Within r²SCAN, a Zn atom (bonded to 4 O; 3.72 Å from the defect) at an O vacancy (charge 0; the missing O was bonded to 4 Zn; nearest metals Zn at 1.5 Å, Zn at 1.5 Å, Zn at 1.8 Å, Ga at 2.9 Å and Zn at 3.0 Å) in amorphous gallium zinc oxide with an atomic Ga:Zn ratio of 1:2 (remark: such values missed their lab check; a learned potential made the glass) is found to have a QCC C_Q for Zn-67 of -8.7 MHz and an asymmetry parameter η of the electric field gradient tensor of 0.84.
A Zn atom (bonded to 4 O; 3.24 Å from the defect) at an O vacancy holding one H (charge -1; as H on metal; the missing O was bonded to 1 Ga and 2 Zn; nearest metals Zn at 1.8 Å, Zn at 2.5 Å, Ga at 2.7 Å, Zn at 3.4 Å and Ga at 3.8 Å) in amorphous InGaZnO4 of low density (5.53 g/cm³) was studied in r²SCAN (remark: such values missed their lab check; a learned potential made the glass; metals trap two of the electrons, and in HSE06 such forms are almost never as stable as charge +1), where its QCC C_Q for Zn-67 equals 32.7 MHz and its asymmetry parameter η of the electric field gradient tensor equals 0.43.
Within HSE06 on r²SCAN geometries, a Zn atom (bonded to 4 O; 3.14 Å from the defect) at interstitial H (charge +1; as a hydroxyl; nearest metals In at 2.6 Å, In at 2.8 Å, In at 2.9 Å, In at 3.0 Å and Ga at 3.1 Å) in amorphous In-Ga-Zn oxide (In:Ga:Zn = 2:2:1) (remark: such values missed their lab check; a learned potential made the glass) is found to have a QCC C_Q for Zn-67 of 25.5 MHz.
Within r²SCAN, a Zn atom (bonded to 4 O; 2.39 Å from the defect) at interstitial H (charge +1; as a hydroxyl; nearest metals Zn at 2.4 Å, In at 2.7 Å, Ga at 2.8 Å, In at 2.8 Å and Zn at 3.0 Å) in amorphous In-Ga-Zn-O (In:Ga:Zn = 5:1:3) (remark: such values missed their lab check; a learned potential made the glass) is found to have a QCC C_Q for Zn-67 of 19.0 MHz and an asymmetry parameter η of the electric field gradient tensor of 0.64.